## Ba7SrTi8O24 in I4mm
HSE06 hybrid DFT results
electron complexity factor (HSE06): 2.3
HSE06 electron effective mass along the lightest direction: 0.46 m0
maximum eigenvalue of the electron effective mass tensor at the HSE06 level: 9.20 m0
minimum vertical separation between the two lowest conduction bands near the CBM (HSE06): 0.01 eV
assured electron complexity factor (HSE06): 2.3
assured electron density-of-states effective mass (HSE06): 1.17 m0

## NO₆Ta₃ in Cm
HSE06 hybrid DFT results
electron complexity factor (HSE06): 1.3
HSE06 electron effective mass along the lightest direction: 0.48 m0
maximum eigenvalue of the electron effective mass tensor at the HSE06 level: 2.88 m0
minimum vertical separation between the two lowest conduction bands near the CBM (HSE06): 0.31 eV
assured electron complexity factor (HSE06): 1.3
assured electron density-of-states effective mass (HSE06): 1.07 m0

## BaSrO2 in R-3m
HSE06 hybrid DFT results
electron complexity factor (HSE06): 3.5
HSE06 electron effective mass along the lightest direction: 0.50 m0
maximum eigenvalue of the electron effective mass tensor at the HSE06 level: 0.55 m0
assured electron complexity factor (HSE06): 3.5
assured electron density-of-states effective mass (HSE06): 1.20 m0
minimum direct CB1–CB2 splitting near the CBM (HSE06, up to 5 eV): 3.32 eV

## Ba₃Cl₂In₂O₅ in I4/mmm
HSE06 hybrid DFT results
electron complexity factor (HSE06): 1.1
HSE06 electron effective mass along the lightest direction: 0.26 m0
maximum eigenvalue of the electron effective mass tensor at the HSE06 level: 0.73 m0
minimum vertical separation between the two lowest conduction bands near the CBM (HSE06): 1.03 eV
assured electron complexity factor (HSE06): 1.1
assured electron density-of-states effective mass (HSE06): 0.35 m0

## Ba₂O₈Sn₃ in C2/m
HSE06 hybrid DFT results
electron complexity factor (HSE06): 1
HSE06 electron effective mass along the lightest direction: 0.31 m0
maximum eigenvalue of the electron effective mass tensor at the HSE06 level: 0.49 m0
assured electron complexity factor (HSE06): 1
assured electron density-of-states effective mass (HSE06): 0.38 m0
minimum direct CB1–CB2 splitting near the CBM (HSE06, up to 5 eV): 3.15 eV

## In₃O₇Ta in P-1
HSE06 hybrid DFT results
electron complexity factor (HSE06): 1
HSE06 electron effective mass along the lightest direction: 0.28 m0
maximum eigenvalue of the electron effective mass tensor at the HSE06 level: 0.38 m0
minimum vertical separation between the two lowest conduction bands near the CBM (HSE06): 2 eV
assured electron complexity factor (HSE06): 1
assured electron density-of-states effective mass (HSE06): 0.31 m0

## Hg₂O₄Si in Pnma
HSE06 hybrid DFT results
electron complexity factor (HSE06): 1
HSE06 electron effective mass along the lightest direction: 0.24 m0
maximum eigenvalue of the electron effective mass tensor at the HSE06 level: 0.37 m0
minimum vertical separation between the two lowest conduction bands near the CBM (HSE06): 1.47 eV
assured electron complexity factor (HSE06): 1
assured electron density-of-states effective mass (HSE06): 0.30 m0

## O₄SnTi in Cmmm
HSE06 hybrid DFT results
electron complexity factor (HSE06): 0.9
HSE06 electron effective mass along the lightest direction: 0.61 m0
maximum eigenvalue of the electron effective mass tensor at the HSE06 level: 0.80 m0
minimum vertical separation between the two lowest conduction bands near the CBM (HSE06): 1.17 eV
assured electron complexity factor (HSE06): 0.9
assured electron density-of-states effective mass (HSE06): 0.67 m0

## strontium magnesium tungstate in I4/m
HSE06 hybrid DFT results
electron complexity factor (HSE06): 4.1
HSE06 electron effective mass along the lightest direction: 0.94 m0
maximum eigenvalue of the electron effective mass tensor at the HSE06 level: 1.88 m0
minimum vertical separation between the two lowest conduction bands near the CBM (HSE06): 0.03 eV
assured electron complexity factor (HSE06): 1.6
assured electron density-of-states effective mass (HSE06): 2.64 m0

## Ge2N3H in Cmc21
HSE06 hybrid DFT results
electron complexity factor (HSE06): 1
HSE06 electron effective mass along the lightest direction: 0.30 m0
maximum eigenvalue of the electron effective mass tensor at the HSE06 level: 0.34 m0
minimum vertical separation between the two lowest conduction bands near the CBM (HSE06): 1.78 eV
assured electron complexity factor (HSE06): 1
assured electron density-of-states effective mass (HSE06): 0.31 m0

## Bi₃NbO₇ in C222₁
HSE06 hybrid DFT results
electron complexity factor (HSE06): 0.9
HSE06 electron effective mass along the lightest direction: 0.74 m0
maximum eigenvalue of the electron effective mass tensor at the HSE06 level: 0.82 m0
minimum vertical separation between the two lowest conduction bands near the CBM (HSE06): 0.17 eV
assured electron complexity factor (HSE06): 0.8
assured electron density-of-states effective mass (HSE06): 0.66 m0

## perovskite lanthanum indate
HSE06 hybrid DFT results
electron complexity factor (HSE06): 1
HSE06 electron effective mass along the lightest direction: 0.39 m0
maximum eigenvalue of the electron effective mass tensor at the HSE06 level: 0.47 m0
minimum vertical separation between the two lowest conduction bands near the CBM (HSE06): 2.13 eV
assured electron complexity factor (HSE06): 1
assured electron density-of-states effective mass (HSE06): 0.44 m0